Calculated properties

Formula; Symmetry; Case; Functional; IP [eV]
ordered Ge₀.₄Si₀.₆; C2/m, No. 12; (001) facet, H-capped slab of thickness 16.0 Å; DFT (LDA); 4.62
HfZrTiS₆; R3, No. 146; 2D form, 1L; PBE+D3(BJ); 6.17